Computed values

Ga2TeSeS (#9) | r²SCAN+rVV10 and r²SCAN | band center of the strongest IR absorption: 383 cm-1 | intensity of the strongest infrared line: 280 km/mol | sum of IR intensities: 1198 km/mol | largest ω$_{LO}$ among the polar modes: 405 cm-1
K$_{2}$Ni(H$_{2}$P$_{2}$O$_{7}$)$_{2}$·2H$_{2}$O (P$\bar{1}$, no. 2) | r²SCAN+U and HSE06 | band center of the strongest IR absorption: 2619 cm-1 | intensity of the strongest infrared line: 8408 km/mol | sum of IR intensities: 35157 km/mol | largest ω$_{LO}$ among the polar modes: 3461 cm-1
Ga$_{3}$O$_{7}$P (R3m, no. 160) | r²SCAN | band center of the strongest IR absorption: 1136 cm-1 | intensity of the strongest infrared line: 2136 km/mol | sum of IR intensities: 8010 km/mol | largest ω$_{LO}$ among the polar modes: 1207 cm-1
β-K2SO4-type potassium selenate | r²SCAN | band center of the strongest IR absorption: 865 cm-1 | intensity of the strongest infrared line: 434 km/mol | sum of IR intensities: 2051 km/mol | largest ω$_{LO}$ among the polar modes: 928 cm-1
α-magnesium hydride | r²SCAN | band center of the strongest IR absorption: 564 cm-1 | intensity of the strongest infrared line: 2059 km/mol | sum of IR intensities: 5717 km/mol | largest ω$_{LO}$ among the polar modes: 1427 cm-1
Ge5F12 (P21/c) | r²SCAN+rVV10 and r²SCAN | band center of the strongest IR absorption: 506 cm-1 | intensity of the strongest infrared line: 848 km/mol | sum of IR intensities: 6255 km/mol | largest ω$_{LO}$ among the polar modes: 693 cm-1
sodium peroxide (P$\bar{6}$2m, no. 189) | r²SCAN | band center of the strongest IR absorption: 318 cm-1 | intensity of the strongest infrared line: 212 km/mol | sum of IR intensities: 604 km/mol | largest ω$_{LO}$ among the polar modes: 437 cm-1
zirconium oxide phosphate (Cmce, no. 64) | r²SCAN | band center of the strongest IR absorption: 904 cm-1 | intensity of the strongest infrared line: 2472 km/mol | sum of IR intensities: 16496 km/mol | largest ω$_{LO}$ among the polar modes: 1288 cm-1
cubic Mn-I boracite (Mn$_{3}$B$_{7}$O$_{13}$I) | r²SCAN+U and HSE06 | band center of the strongest IR absorption: 948 cm-1 | intensity of the strongest infrared line: 10835 km/mol | sum of IR intensities: 22466 km/mol | largest ω$_{LO}$ among the polar modes: 1223 cm-1
AuLaBaSe$_{3}$ (Cmcm, no. 63) | r²SCAN+rVV10 and r²SCAN | band center of the strongest IR absorption: 126 cm-1 | intensity of the strongest infrared line: 421 km/mol | sum of IR intensities: 1234 km/mol | largest ω$_{LO}$ among the polar modes: 198 cm-1
Mo$_{3}$WSe$_{2}$S$_{6}$ (P$\bar{6}$m2, no. 187) | r²SCAN+rVV10 and r²SCAN | band center of the strongest IR absorption: 294 cm-1 | intensity of the strongest infrared line: 99.1 km/mol | sum of IR intensities: 201 km/mol | largest ω$_{LO}$ among the polar modes: 467 cm-1
MnTiO4 (P21/c) | r²SCAN+U and HSE06 | band center of the strongest IR absorption: 372 cm-1 | intensity of the strongest infrared line: 1933 km/mol | sum of IR intensities: 11873 km/mol | largest ω$_{LO}$ among the polar modes: 809 cm-1
BaVF5 (C2/c) | r²SCAN+U and HSE06 | band center of the strongest IR absorption: 537 cm-1 | intensity of the strongest infrared line: 820 km/mol | sum of IR intensities: 2334 km/mol | largest ω$_{LO}$ among the polar modes: 671 cm-1
Mo$_{2}$ULi$_{2}$O$_{10}$ (P$\bar{1}$, no. 2) | r²SCAN | band center of the strongest IR absorption: 742 cm-1 | intensity of the strongest infrared line: 3960 km/mol | sum of IR intensities: 13321 km/mol | largest ω$_{LO}$ among the polar modes: 955 cm-1
Zn(NH3)CO3 (Pna21) | r²SCAN+rVV10 and r²SCAN | band center of the strongest IR absorption: 1410 cm-1 | intensity of the strongest infrared line: 956 km/mol | sum of IR intensities: 4888 km/mol | largest ω$_{LO}$ among the polar modes: 3499 cm-1
cubic magnesium arsenide (Ia$\bar{3}$, no. 206) | r²SCAN | band center of the strongest IR absorption: 255 cm-1 | intensity of the strongest infrared line: 1401 km/mol | sum of IR intensities: 1899 km/mol | largest ω$_{LO}$ among the polar modes: 327 cm-1